Relaxed structures from a DFT study of Si on N's site next to Ti on Si's site in Si3N4 (P63/m)

They can include metastable forms, forms that only their symmetry keeps from distorting, and reference structures, such as a clean host or a free molecule. Many lattices were held, and may come from another functional. Learned potentials proposed many of the starting structures, and made any amorphous part.

A supercell with the defect (47 N, 36 Si and 1 Ti atoms, charge +2, net moment 3 μB), relaxed in r2SCAN:
84
Lattice="3.8027 -6.5865 -5.8122 3.8027 6.5865 -5.8122 7.6055 0 5.8122" pbc="T T T"
N 6.269 -1.983 -9.469
N 6.626 2.135 -9.458
N 10.009 -0.199 -9.435
Si 5.378 -1.511 -7.997
Si 10.06 -1.146 -7.974
Si 7.403 2.674 -7.987
N 6.226 -1.971 -6.553
Si 7.812 -2.665 -6.531
N 10.045 -0.202 -6.52
Si 5.211 1.14 -6.548
Si 9.817 1.523 -6.532
N 6.579 2.195 -6.54
N 5.165 -4.632 -5.079
Si 3.601 -3.863 -5.083
N 11.318 -2.287 -5.077
N 3.8 -2.163 -5.096
N 8.619 -2.175 -5.08
Si 5.406 -1.511 -5.092
Si 10.011 -1.148 -5.078
Ti 14.433 -0.191 -5.085
N 5.226 0.207 -5.093
N 8.975 1.96 -5.085
Si 7.401 2.667 -5.087
N 7.609 4.381 -5.08
N 4.791 4.517 -5.086
Si 6.278 5.458 -5.085
Si 12.77 1.15 -3.683
Si 6.019 -5.055 -3.617
N 7.603 -4.388 -3.627
Si 7.811 -2.674 -3.626
N 6.226 -1.98 -3.638
N 10.033 -0.2 -3.633
Si 5.206 1.134 -3.639
Si 9.819 1.525 -3.643
N 3.836 2.2 -3.647
N 6.583 2.182 -3.634
N 11.403 2.205 -3.632
Si 4.09 3.893 -3.599
N 10.034 4.626 -3.62
N 5.177 -4.621 -2.168
Si 11.198 -3.931 -2.178
N 3.792 -2.192 -2.197
N 8.63 -2.179 -2.178
N 11.398 -2.207 -2.195
Si 5.391 -1.533 -2.186
Si 2.431 -1.132 -2.195
Si 10.02 -1.149 -2.18
N 5.178 0.187 -2.196
N 12.807 0.203 -2.188
N 8.992 1.987 -2.186
Si 7.393 2.656 -2.184
N 4.845 4.427 -2.16
Si 9.189 5.069 -2.169
N 7.614 4.368 -2.142
Si 9.852 1.539 -0.769
Si 11.696 3.887 -0.759
Si 8.958 -5.444 -0.67
N 10.434 -4.468 -0.71
N 7.6 -4.384 -0.718
Si 7.812 -2.667 -0.727
N 6.228 -1.97 -0.728
N 2.39 -0.187 -0.733
N 9.962 -0.175 -0.717
Si 5.143 1.115 -0.738
Si 2.22 1.542 -0.723
N 6.583 2.085 -0.748
N 3.805 2.206 -0.734
N 11.437 2.196 -0.724
N 10.077 4.603 -0.696
N 8.632 -2.178 0.722
Si 5.398 -1.528 0.729
Si 10.016 -1.14 0.721
N 5.167 0.19 0.727
N 9.05 2.256 0.722
Si 7.237 2.6 0.727
Si 9.177 4.192 0.727
Si 7.812 -2.664 2.167
N 9.959 -0.165 2.155
Si 5.138 1.115 2.198
Si 9.855 1.548 2.209
N 6.583 2.082 2.203
N 8.639 -2.16 3.613
N 9.002 2.005 3.629
N 5.172 0.188 3.656

A supercell with the defect (47 N, 36 Si and 1 Ti atoms, charge +2, net moment 3 μB), relaxed in HSE06:
84
Lattice="3.8027 -6.5865 -5.8122 3.8027 6.5865 -5.8122 7.6055 0 5.8122" pbc="T T T"
N 6.266 -1.984 -9.475
N 6.628 2.133 -9.457
N 10.012 -0.196 -9.434
Si 5.378 -1.512 -7.998
Si 10.061 -1.143 -7.974
Si 7.402 2.675 -7.987
N 6.227 -1.971 -6.554
Si 7.815 -2.664 -6.532
N 10.049 -0.2 -6.519
Si 5.21 1.139 -6.547
Si 9.819 1.526 -6.532
N 6.577 2.197 -6.539
N 5.167 -4.628 -5.079
Si 3.601 -3.865 -5.083
N 11.324 -2.289 -5.076
N 3.801 -2.164 -5.094
N 8.625 -2.176 -5.08
Si 5.407 -1.513 -5.092
Si 10.017 -1.147 -5.078
Ti 14.431 -0.202 -5.085
N 5.226 0.206 -5.093
N 8.974 1.961 -5.085
Si 7.399 2.668 -5.087
N 7.608 4.382 -5.076
N 4.789 4.524 -5.086
Si 6.279 5.462 -5.085
Si 12.771 1.15 -3.682
N 3.835 2.202 -3.651
Si 6.019 -5.052 -3.617
N 7.605 -4.387 -3.629
Si 7.815 -2.673 -3.627
N 6.228 -1.979 -3.638
N 10.037 -0.199 -3.634
Si 5.204 1.134 -3.64
Si 9.82 1.527 -3.644
N 6.581 2.183 -3.634
N 11.405 2.207 -3.634
Si 4.091 3.895 -3.601
N 10.033 4.625 -3.618
N 5.178 -4.619 -2.168
Si 11.197 -3.93 -2.178
N 3.792 -2.192 -2.195
N 8.632 -2.177 -2.178
N 11.398 -2.206 -2.194
Si 5.392 -1.534 -2.186
Si 2.433 -1.13 -2.194
Si 10.022 -1.147 -2.18
N 5.177 0.186 -2.197
N 12.808 0.203 -2.187
N 8.991 1.987 -2.186
Si 7.39 2.657 -2.184
N 4.845 4.431 -2.161
Si 9.188 5.067 -2.166
N 7.613 4.368 -2.139
Si 9.853 1.539 -0.772
Si 11.696 3.889 -0.758
Si 8.959 -5.444 -0.671
N 10.436 -4.471 -0.71
N 7.602 -4.383 -0.719
Si 7.814 -2.667 -0.727
N 6.228 -1.97 -0.727
N 2.393 -0.184 -0.734
N 9.964 -0.174 -0.717
Si 5.14 1.113 -0.74
Si 2.22 1.546 -0.723
N 6.58 2.084 -0.749
N 3.806 2.207 -0.738
N 11.437 2.197 -0.724
N 10.073 4.601 -0.69
N 8.633 -2.176 0.723
Si 5.398 -1.53 0.73
Si 10.018 -1.14 0.721
N 5.167 0.188 0.726
N 9.048 2.254 0.721
Si 7.229 2.602 0.727
Si 9.182 4.159 0.728
Si 7.813 -2.663 2.168
N 9.96 -0.164 2.155
Si 5.137 1.113 2.198
Si 9.856 1.547 2.211
N 6.581 2.082 2.204
N 8.639 -2.157 3.614
N 9.001 2.007 3.628
N 5.172 0.187 3.656

A supercell with the defect (47 N, 36 Si and 1 Ti atoms, charge +2, net moment 3 μB), relaxed in PBEsol:
84
Lattice="3.8027 -6.5865 -5.8122 3.8027 6.5865 -5.8122 7.6055 0 5.8122" pbc="T T T"
N 6.286 -1.961 -9.473
N 6.617 2.103 -9.461
N 10.022 -0.183 -9.433
Si 5.382 -1.525 -7.995
Si 10.077 -1.13 -7.973
Si 7.384 2.669 -7.99
N 6.235 -1.981 -6.553
Si 7.83 -2.665 -6.532
N 10.059 -0.186 -6.517
Si 5.192 1.129 -6.549
Si 9.814 1.54 -6.531
N 6.558 2.195 -6.54
N 5.16 -4.625 -5.08
Si 3.584 -3.875 -5.084
N 11.318 -2.278 -5.074
N 3.8 -2.172 -5.097
N 8.635 -2.173 -5.079
Si 5.41 -1.527 -5.092
Si 10.02 -1.132 -5.076
Ti 14.443 -0.207 -5.085
N 5.213 0.193 -5.093
N 8.964 1.969 -5.085
Si 7.382 2.668 -5.088
N 7.606 4.379 -5.08
N 4.791 4.548 -5.086
Si 6.29 5.479 -5.086
Si 12.756 1.115 -3.696
N 3.833 2.209 -3.651
Si 6.014 -5.04 -3.617
N 7.605 -4.386 -3.627
Si 7.828 -2.675 -3.626
N 6.236 -1.99 -3.638
N 10.042 -0.186 -3.63
Si 5.19 1.124 -3.639
Si 9.814 1.541 -3.642
N 6.564 2.183 -3.634
N 11.408 2.2 -3.634
Si 4.106 3.902 -3.599
N 10.045 4.612 -3.621
N 5.169 -4.61 -2.167
Si 11.181 -3.935 -2.177
N 3.79 -2.199 -2.202
N 8.647 -2.18 -2.177
N 11.397 -2.212 -2.192
Si 5.396 -1.551 -2.187
Si 2.444 -1.118 -2.198
Si 10.032 -1.137 -2.177
N 5.167 0.172 -2.197
N 12.789 0.189 -2.187
N 8.984 2.001 -2.186
Si 7.376 2.659 -2.183
N 4.863 4.436 -2.157
Si 9.199 5.056 -2.17
N 7.618 4.367 -2.138
Si 9.842 1.553 -0.765
Si 11.712 3.893 -0.758
Si 8.946 -5.478 -0.657
N 10.426 -4.5 -0.708
N 7.605 -4.388 -0.715
Si 7.829 -2.673 -0.727
N 6.237 -1.983 -0.728
N 2.401 -0.172 -0.738
N 9.964 -0.163 -0.716
Si 5.133 1.101 -0.738
Si 2.217 1.559 -0.725
N 6.573 2.077 -0.748
N 3.809 2.208 -0.736
N 11.431 2.203 -0.721
N 10.096 4.626 -0.691
N 8.651 -2.183 0.722
Si 5.403 -1.546 0.729
Si 10.028 -1.132 0.721
N 5.159 0.174 0.728
N 9.041 2.268 0.721
Si 7.222 2.608 0.728
Si 9.184 4.203 0.727
Si 7.831 -2.671 2.167
N 9.963 -0.152 2.152
Si 5.127 1.101 2.199
Si 9.847 1.563 2.205
N 6.572 2.073 2.204
N 8.657 -2.159 3.61
N 8.996 2.023 3.626
N 5.16 0.173 3.656

A supercell with the defect (47 N, 36 Si and 1 Ti atoms, charge +2, net moment 3 μB), relaxed in RPBE:
84
Lattice="3.8027 -6.5865 -5.8122 3.8027 6.5865 -5.8122 7.6055 0 5.8122" pbc="T T T"
N 6.285 -1.966 -9.47
N 6.615 2.112 -9.461
N 10.015 -0.186 -9.434
N 8.661 -2.15 -7.97
Si 5.382 -1.523 -7.997
Si 10.073 -1.133 -7.974
Si 7.385 2.67 -7.99
N 6.235 -1.975 -6.553
Si 5.197 1.128 -6.553
Si 7.827 -2.663 -6.531
N 10.055 -0.188 -6.518
Si 9.812 1.536 -6.531
N 6.562 2.192 -6.541
N 5.158 -4.625 -5.079
Si 3.584 -3.869 -5.084
N 11.319 -2.276 -5.074
N 3.799 -2.167 -5.097
N 8.63 -2.168 -5.079
Si 5.41 -1.524 -5.092
Si 10.017 -1.133 -5.076
Ti 14.454 -0.192 -5.085
N 5.22 0.196 -5.095
N 8.961 1.961 -5.085
Si 7.384 2.665 -5.088
N 7.609 4.378 -5.08
N 4.799 4.531 -5.086
Si 6.289 5.473 -5.086
Si 12.757 1.119 -3.703
Si 6.014 -5.042 -3.617
N 7.605 -4.385 -3.627
Si 7.825 -2.673 -3.626
N 6.235 -1.985 -3.638
N 10.04 -0.188 -3.631
Si 5.195 1.123 -3.64
Si 9.813 1.537 -3.643
N 3.833 2.204 -3.649
N 6.569 2.179 -3.634
N 11.405 2.2 -3.636
Si 4.105 3.897 -3.599
N 10.046 4.62 -3.62
N 5.166 -4.616 -2.168
Si 11.183 -3.935 -2.176
N 3.79 -2.196 -2.201
N 8.642 -2.176 -2.178
N 11.396 -2.211 -2.192
Si 5.395 -1.547 -2.186
Si 2.439 -1.12 -2.197
Si 10.028 -1.138 -2.177
N 5.171 0.174 -2.196
N 12.795 0.191 -2.194
N 8.983 1.995 -2.187
Si 7.379 2.656 -2.183
Si 9.198 5.058 -2.17
N 7.617 4.366 -2.139
Si 9.842 1.55 -0.766
Si 11.711 3.888 -0.758
Si 8.946 -5.474 -0.651
N 10.424 -4.491 -0.708
N 7.602 -4.387 -0.715
Si 7.826 -2.671 -0.727
N 6.237 -1.977 -0.728
N 2.393 -0.174 -0.736
N 9.956 -0.165 -0.716
Si 5.136 1.103 -0.736
Si 2.217 1.557 -0.724
N 6.579 2.072 -0.747
N 3.809 2.209 -0.734
N 11.433 2.197 -0.723
N 10.094 4.619 -0.695
N 8.645 -2.18 0.722
Si 5.405 -1.542 0.729
Si 10.022 -1.131 0.721
N 5.162 0.177 0.73
N 9.042 2.263 0.721
Si 7.228 2.607 0.729
Si 9.185 4.204 0.727
Si 7.827 -2.67 2.167
N 9.953 -0.154 2.153
Si 5.131 1.103 2.202
Si 9.846 1.56 2.207
N 6.579 2.068 2.204
N 8.652 -2.158 3.611
N 8.995 2.017 3.629
N 5.164 0.176 3.662
